First-principles data

Within G₀W₀@r²SCAN (with r²SCAN's spin-orbit coupling added), Ca<sub>3</sub>Ga<sub>3</sub>Ge<sub>2</sub>SbO<sub>14</sub> (P321, No. 150) is found to have a calculated least direct gap by G0W0 with spin-orbit coupling of 6.00 eV and a calculated excess of the least direct gap over the band gap by G0W0 with spin-orbit coupling of 0.10 eV.

Within r2SCAN meta-GGA, the (001) surface of SrCaOBrCl (C2/m) is found to have an ionization potential of 5.71 eV.

BaLa<sub>3</sub>SbTe<sub>3</sub> (P4/mmm, No. 123) was studied in r2SCAN meta-GGA, where its net moment equals 0.00 μB per atom.

Ca<sub>9</sub>Sc<sub>2</sub>O<sub>12</sub> (Cmcm, No. 63) was studied in HSE06 hybrid DFT, where its volume equals 13.2 Å³ per atom.

Within DFT-LDA, CuMo<sub>2</sub>N<sub>3</sub> (P-6m2, No. 187) (compare: mixture) is found to have a volume in LDA of 10.28 Å³ per atom and a formation energy in LDA of -0.635 eV per atom.

Within r2SCAN meta-GGA, SrY2Zr6N9 (C2/m) is found to have a shear modulus of 150 GPa and a Young's modulus of 366 GPa.

orthorhombic Bi<sub>2</sub>S<sub>3</sub> was studied in HSE06 hybrid DFT, where its calculated least direct gap equals 2.00 eV. Experiment gives Bi2S3 (Pnma) a smallest direct gap of 1.7 eV (electrodeposited film).

TmAuS<sub>2</sub> (Pnma, No. 62) was studied in HSE06 hybrid DFT (remark: without spin-orbit coupling), where its complexity factor of the holes in HSE06 equals 5.4, its hole mass in HSE06, in the lightest direction equals 0.51 mₑ, its hole mass in HSE06, in the heaviest direction equals 4.13 mₑ, its least vertical distance from the holes' band to the next, near its edge, in HSE06 equals 0.00 eV, its assured complexity factor of the holes in HSE06 equals 1.3 and its assured density-of-states mass of the holes in HSE06 equals 1.39 mₑ.

Within r2SCAN meta-GGA, the Ti<sub>2</sub>Re(11-20) surface (P-3m1, No. 164) is found to have a work function of 4.50 eV.

Within RPBE, the (0001) surface of YNb3Se6 (P6322) (remark: on (0001), next to Y) is found to have a barrier to splitting adsorbed CO2 in RPBE of 0.92 eV, a transition-state energy for splitting CO2 in RPBE of -0.17 eV and an energy of CO2's fragments side by side in RPBE of -0.41 eV.

Within r²SCAN+rVV10, the MgScInS<sub>4</sub>(210) surface (P-4m2, No. 115) is found to have a surface energy of 0.80 J/m².

Within HSE06 hybrid DFT, BaZrN<sub>2</sub> (P4/nmm, No. 129) is found to have a net moment of 0.00 μB per atom.